A15 Cr3Ge, ε_biax = -3% in the (001) plane, all other strains zero by r2SCAN (remark: without LO-TO splitting) → top zone-centre optical mode 381 cm-1
tetragonal Bi2SnMg (space group I-42d) by PET-OMat-S (machine-learned potential) (remark: without LO-TO splitting) → top zone-centre optical mode 221 cm-1
hexagonal Cu2Ca2NAs (space group P-6m2) by PBEsol (remark: without LO-TO splitting) → top zone-centre optical mode 314 cm-1
tetragonal Cu2Ni (space group I4/mmm), uniaxial strain ∥ [110]: -2.4% by MEAM (force field) (remark: without LO-TO splitting) → top zone-centre optical mode 243 cm-1
cubic IrRh3 (space group Pm-3m), uniaxial strain ∥ [001]: +3% by PET-OMat-S (machine-learned potential) (remark: without LO-TO splitting) → top zone-centre optical mode 212 cm-1
WPdPt (space group Cmcm), +3.6% biaxial strain in the (100) plane, other dimensions held by r2SCAN (remark: without LO-TO splitting) → top zone-centre optical mode 190 cm-1
tetragonal IrNbMo2 (space group P4_2/mmc) by SevenNet-l3i5 (machine-learned potential) (remark: without LO-TO splitting) → top zone-centre optical mode 297 cm-1
tetragonal SnGdS (space group P4/nmm) by r2SCAN (remark: without LO-TO splitting) → top zone-centre optical mode 336 cm-1